Simulation summary

crystal; space group; method; result
In; No. 229; DFT (r2SCAN); "In 5s projected DOS at the Fermi level (states/eV per In atom) 0.13; In 5p projected DOS at the Fermi level (states/eV per In atom) 0.31"
Ca2LaAg9; R-3m; DFT (r2SCAN); "unscreened free-carrier plasma energy ħω_p 3.79 eV; lowest principal unscreened plasma frequency 3.60 eV; energy of the lowest plasmon mode 3.34 eV; width of the transparency window above the plasmon 0.00 eV; −ε1/ε2 at 633 nm 1.5; solar-weighted absorptance of an optically thick sample 25 %"